First-principles data

According to DFT-PBEsol, ordered Mg0.6Zn0.4Se [C2/m, No. 12] has an average distance from the Se site to its 6 nearest neighbors of 2.692 Å.
At the DFT-PBEsol level, Cu2InGaSe4 [I-4] shows a volume of 22.7 Å^3/atom.
According to DFT (LDA), Sc2MnS4Cl2 [I4/mmm, No. 139] (+2.25% [110]/[001] shear strain) has a density of states N(E) averaged over approximately EF ± 0.2 eV of 0.512 states/eV per atom, a largest local spin magnetic moment μ_spin of 3.642 μ_B, a strain-induced change in total energy of -6.632 meV/atom and a shear stress τ of -0.086 GPa.
According to DFT-r2SCAN, Zr2CN [R-3m, No. 166] (+2% isotropic strain within the (0001) plane) has a cell parameter a of 3.354 Å, a lattice parameter c of 15.95 Å, a crystallographic density Dx of 6.684 g/cm³, an average nearest-neighbor distance ⟨dNN⟩ of 2.345 Å, a smallest first-neighbour distance of zirconium of 2.341 Å and a maximum first-shell Zr–neighbour separation r_max of 2.356 Å.
Measurements on SiC (F-43m) find a bulk modulus of 224 GPa (β (cubic)). According to MACE-MPA-0 (machine-learned potential), 3C-carborundum [F-43m, No. 216] has a bulk modulus B of 217 GPa.
At the DFT-PBE level, sodium thallium oxide (NaTlO2) [R-3m, No. 166] shows a volume of 14.0 Å^3/atom.
At the PET-MAD-S 1.6 (machine-learned potential) level, yttrium gold copper antimonide (Y2AuCuSb4) [P-4m2, No. 115] (+1% isotropic strain within the (001) plane) shows a strain-induced change in total energy of 1.211 meV/atom and a ⟨σ∥⟩ (tension positive) of 0.820 GPa.
At the DFT-PBEsol level, ordered PbS0.4Se0.4Te0.2 [I4mm, No. 107] (I4mm configuration, 60% heteroatomic pairs) shows a cell parameter a of 4.317 Å, a lattice parameter c of 30.64 Å, a crystallographic density Dx of 8.058 g/cm³ and an average nearest-neighbor distance ⟨dNN⟩ of 2.915 Å.
At the DFT-PBE level, scandium gallium nitride (Sc2GaN3) [Immm, No. 71] (pressure: 5 GPa) shows a static relative permittivity of 68.4.
According to GFN1-xTB (tight binding), ordered Si0.5Sn0.5 [Pmma, No. 51] (+1.5% isotropic strain within the (001) plane) (remark: without LO-TO splitting) has a maximum zone-center phonon frequency (no LO-TO splitting) of 448 cm⁻¹.
According to PET-OMat-S (machine-learned potential), indium gallium nitride (In2GaN3) [P3m1, No. 156] has a bulk modulus B of 130 GPa.
At the PET-OMat-S (machine-learned potential) level, K6InAuS4 [R-3] (remark: without LO-TO splitting) shows a maximum zone-center phonon frequency (no LO-TO splitting) of 301 cm⁻¹.
According to MACE-MPA-0 (machine-learned potential), barium strontium titanium oxide (Ba2SrTi3O9) [Cmmm, No. 65] has a softest optical mode frequency at q = 0 (negative if unstable) of -200.6 cm⁻¹.
According to DFT-PBEsol, hafnium zirconium nitride (HfZr5N6) [Cm, No. 8] has a formation energy per atom of -1.93 eV/atom.
In the lab, Si3N4 (amorphous) shows a band gap of 5.0 eV (298 K). According to GLLB-SC, willemite-II Si3N4 [I-43d] (remark: doubtful: the k-points may have missed a band edge, or a crossing of bands) has a calculated energy gap of 7.01 eV.
Measurements on GaN (2H, P63mc) find a band gap of 3.4 eV. At the PBEsol+SOC level, rock-salt GaN [Fm-3m] shows a calculated energy gap of 0.55 eV.
According to HSE06@PBE, yttrium indium nitride (Y2InN3) [P-3m1, No. 164] ([0001] axis strained uniaxially by -1%) has a calculated direct band gap of 1.966 eV.
At the DFT-HSE06 level, AlB3As4 [P-43m, No. 215] shows a calculated direct band gap of 1.514 eV.
According to DFT (LDA), barium lead hafnium oxide (BaPbHf2O6) [P4/mmm, No. 123] (pressure: 5 GPa) (remark: doubtful) has a directionally averaged hole effective mass (harmonic mean) of 1.443 mₑ.
According to DFT-PBE, Hf2TiSnO8 [P-42m] has a softest optical mode frequency at q = 0 (negative if unstable) of 39.32 cm⁻¹, a mean clamped-ion dielectric constant of 5.541, a static refractive index n(0) averaged over directions of 2.354 and a refractive index difference ne − no of 0.107.
According to DFT-PBE, HfTiBN [R3m, No. 160] (-0.5% isotropic strain within the (0001) plane) has a strain perpendicular to the (0001) plane of 0.332 %.
At the DFT-PBE level, scandium tantalum gallium arsenide (Sc2Ta2GaAs) [F222, No. 22] (+0.8% isotropic strain within the (010) plane) shows a maximum first-shell As–neighbour separation r_max of 2.810 Å and a strain perpendicular to the (010) plane of -0.560 %.
At the PBEsol+SOC level, Pb2ZnS2Te [I4mm, No. 107] (remark: doubtful: it includes the strain energy of another functional's geometry) shows a formation energy per atom of -0.23 eV/atom.
According to rVV10, SnPBr [P3m1, No. 156] (pressure: 0.5 GPa) has a softest optical mode frequency at q = 0 (negative if unstable) of 36.10 cm⁻¹.
According to EAM (force field), the Ni-Al compound NiAl2 [P-3m1, No. 164] (remark: doubtful: it relaxed to a cell whose proportions differ from the given one's by over 8%) has a volume of 14.8 Å^3/atom.
In the lab, TlBr (Pm-3m) shows an electronic permittivity of 5.4 (square of refractive index). According to DFT-PBEsol, rock-salt thallium monobromide [Fm-3m, No. 225] has a mean clamped-ion dielectric constant of 5.375.
Measurements on SiO2 (quartz, P3121) at ambient pressure find a band gap of 9.0 eV (approximate). According to HSE06@PBE, alpha-quartz silicon(IV) oxide (pressure: 10 GPa) has a calculated energy gap of 8.17 eV.
At the DFT (LDA) level, Ge2Sn [P3m1, No. 156] (-1.5% isotropic strain within the (0001) plane) shows a density of states N(E) averaged over approximately EF ± 0.4 eV of 0.161 states/eV per atom.
At the PET-OMat-S (machine-learned potential) level, PbSi4C5 [R3m] shows a bulk modulus B of 169 GPa.
At the PBE+D3+SOC level, Mg2PCl [P3m1, No. 156] (remark: doubtful) shows a directionally averaged hole effective mass (harmonic mean) of 0.464 mₑ.
At the EAM (force field) level, the Ni-Cu compound NiCu7 [Fm-3m, No. 225] (+1% isotropic strain within the (001) plane) shows a volume of 11.8 Å^3/atom.
According to DFT-PBEsol, Ni2GeSi [Pmc21] (-1.2% uniaxial strain along [100]) has an electronic DOS g(EF) of 0.296 states/eV per atom, a strain-induced change in total energy of 0.665 meV/atom and a uniaxial stress (tension positive) of -0.981 GPa.